First-principles data

Compound, Symmetry, Case, Functional, Remark, Formation energy [eV/atom]
NbPd4, I4/m, -, BEEF-vdW, -, -0.33
tetragonal HfBi2, P4/nmm, -, MS-B86bl, -, -0.08
monoclinic SrNiPtGe, P2/m, 1/1 superlattice, DFT-HSE06, doubtful: it includes the strain energy of another functional's geometry, -0.64
tetragonal AlS, I4/mmm, -, rSCAN, doubtful: it includes the strain energy of another functional's geometry, -0.86